First-principles data

Compound & Space group & System & Method & Remark & Result \\
\hline
(110) Tl$_2$ReCl$_2$Br$_4$ surface & C2/m & 17.2-Å-thick slab & HISS & not the ground state & largest spin moment on one atom 2.187 μB \\
Ca$_2$Rh$_3$NiGa$_4$ & P$\bar{4}$m2 & neutral Ga on the Ca site, 30-atom host supercell, chemical potentials taken from the elemental phases & hybrid DFT (HSE06) & doubtful: it includes the strain energy of another functional's geometry & formation energy 1.83 eV \\
TiMo$_3$Se$_7$Te & P1 & - & r2SCAN+rVV10 & - & lattice constant a 3.367 Å; lattice constant b 5.866 Å; lattice constant c 13.53 Å \\
Nb3IrPt2 & P4/mmm & - & r2SCAN+SOC & - & density of states within about 0.2 eV of the Fermi level 0.627 states/eV per atom \\
(100) Ru$_2$Rh$_3$Pt$_4$ surface & C2/m & 5.5-Å-thick slab & DFT-PBEsol & - & surface energy 3.06 J/m2 \\
Ca$_2$ZnGa$_7$ & P$\bar{4}$m2 & neutral Ca vacancy, supercell size: 30 atoms & DFT (LDA) & - & density of states within about 0.4 eV of the Fermi level 0.287 states/eV per atom \\
Na5Li3 & Im-3m & Bi substituting for Na (next to 8 Na), 1 in 20 & SCAN & doubtful: it includes the strain energy of another functional's geometry & substitution energy -1.44 eV \\
Nb2WCN2 & P-6m2 & neutral Nb vacancy, 24-atom cell & OFR2 & - & density of states within about 0.4 eV of the Fermi level 0.229 states/eV per atom \\
Sr$_3$MgIn$_2$ & P2/m & - & MACE-MPA-0 (machine-learned potential) & - & bulk modulus 25 GPa \\
ScInMnSe$_3$ & Cmcm & - & hybrid DFT (HSE06) & not the ground state; doubtful & calculated band gap 0.41 eV \\
BaAl$_2$S$_2$Se$_2$ & Cccm & Se-site As, 6.25% As doping & DFT-PBEsol & - & calculated widest gap near the Fermi level 2.567 eV; calculated gap between filled and empty levels 0.339 eV \\
Co$_4$InSe$_8$ & I$\bar{4}$m2 & Se-site Te (3-fold site), site fraction 1/16 & DFT-PBEsol & - & density of states within about 0.4 eV of the Fermi level 0.600 states/eV per atom \\